LuAgSe2 (P212121): theory against experiment

Density
- calculated, r2SCAN+rVV10: 7.8 g/cm³
- calculated, r2SCAN+D4: 7.75 g/cm³
- calculated, r2SCAN: 7.65 g/cm³
- calculated, HSE06: 7.54 g/cm³
- lab: 7.64 g/cm³ (orthorhombic, AgErSe2 type, X-ray density)